DFT results

## the reaction CH3OH* → CH3* + OH* on Mo(321) precovered with 7.2 Cl per nm², 1.11 nm² cell
harmonic transition-state theory on RPBE//rev-vdW-DF2 results
remark: any barrier to entering the layer is left out
log10 γ (reaction probability per gas-phase collision with the surface, no blocking by the layer, 300 °C): -9.9

## conversion of adsorbed CH3CH2OH to adsorbed CH3CHOH plus adsorbed hydrogen on Ru(0001) covered beforehand by 0.6 p-cymene per nm², 1.59 nm² cell, cymene: p-cymene
harmonic transition-state theory on r²SCAN+rVV10//rev-vdW-DF2 results
remark: the same calculation in rev-vdW-DF2 missed its lab check on clean surfaces' barriers; any barrier to entering the layer is left out
log10 γ (reaction probability per gas-phase collision with the surface, no blocking by the layer, 300 °C): -1.0

## reaction Ir(MeCp)(cod)* → Ir(cyclo[C(CH2)CHCHCHCH])(cod)* + H* on Ir(111) precovered with 5.6 NH per nm², 1.61 nm² cell, cod: 1,5-cyclooctadiene
harmonic transition-state theory on optB88-vdW//rev-vdW-DF2 results
remark: the same calculation in rev-vdW-DF2 missed its lab check on clean surfaces' barriers; the layer has a lower arrangement that the search missed; the barrier may be too high, as the path starts above the reactants' lowest state; the search may have missed a lower arrangement of the layer; any barrier to entering the layer is left out; may be too fast, as any rise to the separated fragments isn't counted
log10 γ (reaction probability per gas-phase collision with the surface, no blocking by the layer, 300 °C): -5.5

## reaction Rh(hfac)(CO)2* → Rh(CO)2* + hfac* on Rh(111) precovered with 5.7 CO per nm², 1.57 nm² cell, hfac: hexafluoroacetylacetonate
harmonic transition-state theory on RPBE//rev-vdW-DF2 results
remark: the barrier may be too high, as the path starts above the reactants' lowest state; may be too fast, as any rise to the separated fragments isn't counted
log10 γ (reaction probability per gas-phase collision with the surface, no blocking by the layer, 300 °C): -30.3